ωB97M-V//ωB97X-D3(BJ) run on the gas-phase dissociation Ir(O)H⁻ → IrH⁻ + O (remark: not checked against measurements) finished: D(0 K) = 5.42 eV
DD-RSH-CAM run on wurtzite BeO (P63mc), Ge on Be's site (remark: not converged with the cell's size; the host's gap may be too wide) finished: (−2/−4) charge transition level above the VBM = 9.70 eV, (−2/−4) charge transition level below the CBM = 1.97 eV